Simulation summary

[DD-r²SCAN] HfZrO₄ (HZO) [Pc], complex formed by Hf-site Al and O-site N, ordered alloy, lowest-energy configuration for each charge state (remark: not checked against measurements): ε(+3/+1) − E_v = 2.35 eV, rate of change with pressure of E_T − E_V for the (+3/+1) level = -2 meV/GPa, pressure derivative of the (+3/+1) level depth below the conduction-band minimum = 15 meV/GPa
[r²SCAN] amorphous In-Zn oxide (In:Zn = 1:2), 24 In atoms, defect-free, quenched sample 1 (remark: not checked against measurements; a learned potential made the glass): site-to-site standard deviation of the initial-state indium 1s core-level shift = 0.22 eV, lowest initial-state In 1s BE shift relative to the site average = -0.38 eV, max. initial-state In 1s BE shift (vs. the mean of these In atoms) = 0.43 eV
[transition-state theory on HSE06-D3(BJ)//r²SCAN+rVV10] clean GaAs(110) surface, reaction N (adatom) + As (top layer) → N (top layer) + As (adatom) (an adatom's exchange into the top layer), slab model with a 1.35 nm² lateral cell (remark: not checked against measurements): lg(k/s⁻¹), intermediate → TS, at 400 °C = 1.6, lg(k/s⁻¹), intermediate → TS, at 550 °C = 3.6, lg(k/s⁻¹), intermediate → TS, at 700 °C = 5.0
[harmonic transition-state theory on RPBE//rev-vdW-DF2] SiH₃CH₃(ads) → CH₃(ads) + SiH₃(ads) on TaSi₂(101̄2) with Si termination (remark: only an estimate, as no saddle converged; a reactant or product has no intact minimum; further bonds break past the saddle): log10 of the reverse rate constant in s⁻¹ at 300 °C, per site at unit coverages = 1.4
[PBE0-D3(BJ)//ωB97X-D3(BJ)] dissociative electron attachment to gas-phase GeHF₂Cl yielding F⁻ and GeHFCl (remark: not checked against measurements): E_th (thermochemical, 0 K) = 1.98 eV
[optB88-vdW//rev-vdW-DF2] the reaction MoF6* + Al* → MoF5* + AlF* on Mo(111) (remark: the same calculation in rev-vdW-DF2 missed its lab check; further bonds break past the saddle): activation barrier from reactants adsorbed at infinite separation = 0.65 eV
[PBE0-D3(BJ)//ωB97X-D3(BJ)] reaction RuCl₂Br(g) → RuCl₂(g) + Br(g) (remark: not checked against measurements): bond dissociation energy D_0 = 1.99 eV
[scalar-relativistic PBE0] an isolated pair of neutral H and He atoms, lowest electronic state found, relative to the separate atoms (remark: not checked against measurements): potential energy of interaction with the atoms 2 Å apart = 0.091 eV, potential energy of interaction with the atoms 2.2 Å apart = 0.046 eV
[PBEsol] α-cristobalite SiO2(101) with 4.9 single silanols per nm², band of the bend of OH bonded to Hf (2 modes per cell) at the reacting site after the step Hf-O-H* + SiH3(NiPr2) → Hf-O-SiH3* + HNiPr2 (earlier: HfCl4 binds at O-H and loses Cl as HCl, then H2O replaces the grafted group's Cl with OH, releasing HCl (three times)), 1.6 nm² cell (remark: such values missed their lab check in r2SCAN+rVV10; the product may have lower forms; less sure, as it couples to atoms that were held): intensity-weighted ⟨ν̃_harm⟩ = 646 cm-1
[RPBE on rescaled r²SCAN geometries] Co [Fm-3m], O-O pair (interstitial O), 108-site supercell (remark: not checked against measurements; only an order of magnitude, with no vibrational entropy): log₁₀ K_eq for the pairing reaction X + Y ⇌ XY at 100 °C (dilute limit, concentrations normalized per host atom) = 3.7, log₁₀ K_eq for the pairing reaction X + Y ⇌ XY at 400 °C (dilute limit, concentrations normalized per host atom) = 2.4
[r²SCAN] amorphous Ga-Zn oxide (Ga:Zn = 1:1), Zn atom (neighbours O at 1.87, 1.96, 2.01 and 2.07 Å; nearest metal Ga at 2.76 Å; 3.25 Å from the defect) at interstitial H (charge 0; as H on metal; nearest metals Zn at 1.8 Å, Zn at 1.9 Å, Zn at 3.0 Å, Ga at 3.2 Å and Zn at 3.3 Å) (remark: a learned potential made the glass; the structure isn't a minimum in HSE06; this form is never the stable one in HSE06): l = 0 component of the spin population in the atom's PAW augmentation sphere = -0.001 electrons, p spin population ρ_p inside the atom's PAW sphere = -0.001 electrons, on-site d spin population (PAW sphere) = 0.006 electrons
[optB88-vdW//rev-vdW-DF2] reaction Ru(dmbd)(CO)3(g) + 3 N2H4(g) → Ru(s) + 6 HCN(g) + 3 CO(g) + 8 H2(g), dmbd: 2,3-dimethylbutadiene (remark: this method missed its lab check, putting depositions too far uphill): ΔE_elec of reaction = 9.96 eV, Gibbs free energy change at 200 °C for gaseous reactants and products each at 1 bar = -0.95 eV, Gibbs free energy change at 300 °C for gaseous reactants and products each at 1 bar = -2.74 eV, Gibbs free energy change at 400 °C for gaseous reactants and products each at 1 bar = -4.56 eV
[HSE06 on r²SCAN geometries] amorphous In-Zn-O with In:Zn = 1:1, O vacancy (charge +1; the missing O was bonded to 2 In and 1 Zn; nearest metals In at 1.9 Å, In at 2.0 Å, Zn at 2.1 Å, Zn at 3.4 Å and Zn at 3.4 Å) (remark: not checked against measurements; a learned potential made the glass; it may ionize in a larger cell; this form is never the stable one in HSE06): rms EPR linewidth ΔB_rms (whole pattern, In, Ga and H hyperfine structure) = 337.8 mT, standard deviation of the full EPR spectrum due to In, Ga and H hyperfine splittings excluding the largest-contributing nucleus = 71.1 mT, participation ratio (PR) of the spin density as a fraction of a roughly 160-atom cell = 0.051
[r²SCAN] rutile tin dioxide [P4₂/mnm], Sn-site B: unpaired-electron count n_unp at a net charge of +3 = 0.0, unpaired-electron count n_unp at a net charge of +2 = 1, unpaired-electron count n_unp at a net charge of 0 = 1, unpaired-electron count n_unp at a net charge of -1 = 0.0, m_loc(B), q = +2, PAW-sphere projection = -0.01 μB
[LAK on r²SCAN geometries] amorphous InGaZnO_x (In/Ga/Zn molar ratio 1/3/6), Zn atom (bonded to 4 O; 3.97 Å from the defect) at interstitial H (charge -1; as H on metal; nearest metals Zn at 1.6 Å, Zn at 1.7 Å, Ga at 2.3 Å, Zn at 2.8 Å and In at 3.1 Å) (remark: such values missed their lab check; a learned potential made the glass; usually not the lowest form at this charge): ⁶⁷Zn NMR quadrupolar coupling parameter C_Q = -26.5 MHz
[transition-state theory on r²SCAN+rVV10] W (110), bare, reaction Mo(PhEt)2 → C16H19Mo* + H* (by C-H scission; Mo(PhEt)2 = bis(ethylbenzene)molybdenum) at a full inhibitor layer of bis(dimethylamino)dimethylsilane (bound by SiMe2(NMe2)2 → SiC4H12N* + C2H6N*; 1.3 per nm²), less one molecule per cell,, in-plane cell area 1.48 nm², pressure of the gas 10 Pa (remark: not checked against measurements; with estimated vibrations): log10 of the reverse rate constant in s⁻¹ at 250 °C = 2.7
[transition-state theory on rev-vdW-DF2//r²SCAN+rVV10 (no better than guessing on published processes)] clean Ru(0001) versus OH/NH-terminated β-Si₃N₄(0001) (6.0 and 6.0 nm⁻², respectively), initial uptake of (ethylcyclopentadienyl)(pyrrolyl)ruthenium with no inhibitor, precursor gas at 10 Pa (remark: this method missed its lab check on sticking probabilities; first steps on ideal surfaces, not a film's selectivity; the slab has a lower form; this approach missed its lab check on selectivity; uptake on Ru(0001) may be too high): log₁₀(r(Ru(0001))/r(hydroxylated Si₃N₄)), T = 150 °C = 11.0, log₁₀(r(Ru(0001))/r(hydroxylated Si₃N₄)), T = 250 °C = 8.9, log₁₀(r(Ru(0001))/r(hydroxylated Si₃N₄)), T = 350 °C = 7.7
[LAK] interstitial H in a stack of monoclinic HfO2(010) between TiN(001) electrodes with 7.5 more O per nm², 8.4 Å from the electrode's outer plane at interface 1, in the monoclinic HfO2, 9.4×10¹³ per cm² (remark: one site in one model): defect charge state with E_F aligned to the electrode Fermi level = 1 e, number of electrons transferred from the defect to the electrode (Bader) = 0.38, Bader effective charge of the H atom (negative = electrons gained) = 0.59 e
[HSE06] Na_In defect in a free-standing InSe monolayer (remark: a charge is only barely stable; such values missed their lab check): ε(−1/−2) − E_v = 2.27 eV, E_c − ε(−1/−2) = 0.00 eV, CTL (-1/-2) w.r.t. vacuum = -4.17 eV
[RPBE//rev-vdW-DF2] the reaction SiClOC(CH3)(CHC(CH3)(O))* → acac* + SiCl* on Si-terminated PtSi(011) (axes b < a < c), acac: acetylacetonate (remark: the barrier may be too low, as DFT didn't follow the whole path): transition-state energy relative to the adsorbed reactant = 1.19 eV
[r²SCAN ΔSCF on r²SCAN+rVV10 geometries] a-InGaZnO₄ with OH coverage of 6.9 nm⁻², surface Ga atom (bonded to 3 O, and to O of the adsorbate; 1.2 Å below the adsorbate-free surface's top heavy atom) beside intact adsorbed AlMe2(OiPr), adsorbed at an areal density of 0.86/nm² (remark: its lab check passed, but had no case like this; one small patch, and a learned potential made the glass; the surface is metastable, as it has a lower form; its calibration, in a metal, may not carry over; a bond of the surface opens): Ga 2p3/2 core-electron binding energy (CEBE) from the adsorbate-free substrate's vacuum level on a scale anchored to one measured line = 1122.33 eV
[B2GP-PLYP-D3(BJ)//ωB97X-D3(BJ)] the gas-phase dissociative ionization e⁻ + InI → In + I⁺ + 2 e⁻ (remark: not checked against measurements): E_th (thermochemical, 0 K) = 13.58 eV
[PBE0-D3(BJ)//ωB97X-D3(BJ)] gaseous GaBr3(PMe3), name: tribromo(trimethylphosphine)gallium (remark: not checked against measurements): IP_vert = 9.09 eV, AIE = 8.77 eV, AEA = 0.92 eV, vertical photodetachment energy of the anion = 2.39 eV
[harmonic transition-state theory on optB88-vdW//rev-vdW-DF2] SiClOCH(CH₂N(CH₃)₂)(CH₃)_ad → SiOCH(CH₂N(CH₃)₂)(CH₃)_ad + Cl_ad on NiSi₂(111) (Si termination) (remark: the same calculation in rev-vdW-DF2 missed its lab check on barriers): base-10 logarithm of the forward reaction rate constant in s⁻¹ at 200 °C = 10.4, base-10 logarithm of the forward reaction rate constant in s⁻¹ at 300 °C = 10.9, base-10 logarithm of the forward reaction rate constant in s⁻¹ at 400 °C = 11.2, log10 of the reverse rate constant in s⁻¹ at 300 °C, per site at unit coverages = 8.6
[PBEsol + non-self-consistent spin-orbit coupling on rescaled r²SCAN geometries] Ir (iridium) [Fm3̄m], freestanding 0.77 nm thick membrane with (100) surface orientation, made, 4 ML, T = 300 K, I ∥ [011] (remark: not checked against measurements): ballistic electrical conductance per unit transverse length = 18.5 G₀/nm, G_ballistic/A = 1.87 ×10¹⁵ S/m², ratio of ballistic conductance per cross-sectional area to that of the bulk = 0.962, relative conductivity σ/σ_bulk (constant-τ approximation, same τ for both) = 0.617
[LAK] interstitial H in a stack of monoclinic HfO₂(010) sandwiched between W(110) electrodes, 3.8 angstrom beneath interface no. 1 within the electrode, 9.4×10¹³ per square centimetre (remark: one site in one model): Bader effective charge of the H atom (negative = electrons gained) = -0.65 e
[r²SCAN+rVV10] InP (110) surface, bare before adsorption, with 8.2 × 10¹⁴ Cl atoms/cm² adsorbed, periodic surface cell, 1.47 nm² in area (remark: a rebuilt layer, which a real surface needn't reach; this method missed its lab check on level shifts): shift of the vacuum level from the unmodified surface, relative to the potential deep in the slab = 1.57 eV
[PBEsol] antipolar orthorhombic (Pbca) Hf₀.₅Zr₀.₅O₂ doped with 12.5 cat.% La, charge-compensated by oxygen vacancies on 3.12% of the O sites, zero pressure, one Hf₁₄Zr₁₄La₄O₆₂ SQS (remark: not checked against measurements): calculated bandgap (counting any defect levels) = 3.75 eV
[binary-encounter-Bethe (BEB) theory on Hartree-Fock orbitals with an ωB97M-V threshold] gaseous C2H5F, name: fluoroethane (remark: not checked against measurements; its ionization threshold is unsure): electron energy E_max at peak ionization cross section = 90 eV
[HSE06+rVV10 on r²SCAN+rVV10 geometries] single V atom on free-standing monolayer 1H-WSe₂ with a single W vacancy (remark: the same calculation in r2SCAN+rVV10 missed its lab check): E_sheet + E_free atom − E_sheet+atom at the most stable site = 10.43 eV, relative energy of the permeation transition state (reference: isolated atom) = -4.75 eV, relative energy of the deepest site (zero: adatom on pristine sheet) = -9.22 eV, energy relative to an adatom on the pristine sheet at the transition state for passing through = -3.54 eV
[transition-state theory on rev-vdW-DF2//r²SCAN+rVV10] clean TiN(100), reaction MoCp2H2 → MoH2(C5H5)* + C5H5* (MoCp2H2 = bis(cyclopentadienyl)dihydridomolybdenum) at a full inhibitor layer of bis(dimethylamino)dimethylsilane (bound by SiMe2(NMe2)2 → SiC4H12N* + C2H6N*; 1.1 per nm²), less one molecule per cell,, in-plane cell area 1.78 nm², pressure of the gas 10 Pa (remark: not checked against measurements; a spectator ligand has slipped on or left its metal; an unconfirmed saddle; its electronic state is in doubt; with estimated vibrations): base-10 logarithm of the per-site net rate in s⁻¹ at 150 °C, assuming no competing reactions = -6.4, base-10 logarithm of the per-site net rate in s⁻¹ at 250 °C, assuming no competing reactions = -2.7, base-10 logarithm of the per-site net rate in s⁻¹ at 350 °C, assuming no competing reactions = -0.3
[transition-state theory on optB88-vdW//r²SCAN+rVV10] amorphous WO3 with 4.1 OH per nm² (a model of tungsten's native oxide), reaction O-H* + Ru(tmm)(CO)3 → O-Ru(CO)3(tmm·H)* (Ru(tmm)(CO)3 = tricarbonyl(trimethylenemethane)ruthenium) at a full inhibitor layer of trimethoxy(propyl)silane (bound by Si(nPr)(OMe)3 + H* → SiC5H13O2* + CH4O; 2.0 per nm²), 1.46 nm² cell, gas at 10 Pa (remark: not checked against measurements; a structure isn't fully relaxed; an upper limit; from a constrained structure, not a true saddle; one patch of a glass that a learned potential made; other bonds change too; the final products' energy is unknown; the true top may be higher; with estimated vibrations): base-10 logarithm of the per-site net rate in s⁻¹ at 150 °C, assuming no competing reactions = -10.4, base-10 logarithm of the per-site net rate in s⁻¹ at 250 °C, assuming no competing reactions = -8.6, base-10 logarithm of the per-site net rate in s⁻¹ at 350 °C, assuming no competing reactions = -7.3